Simulation summary

amorphous hydrogenated silicon carbonitride (a-SiCN:H) containing 39 at.% hydrogen (Si36N22C28H54 model), reaction Si-CH3 + HF → Si-F + CH4 of one molecule with one Si-CH3 bond, at a typical Si–C linkage of 1.86 Å, target Si bonded to 3 N and 1 C, leaving C to 3 H and 1 Si, with Si–C–X angles of 109°, 112° and 113° | PBE0-D3(BJ) on r²SCAN+rVV10 geometries (remark: not checked against measurements; the glass is a bond-switching model) | pre-reactive complex energy relative to the separated reactants (free molecule and empty glass) -0.44 eV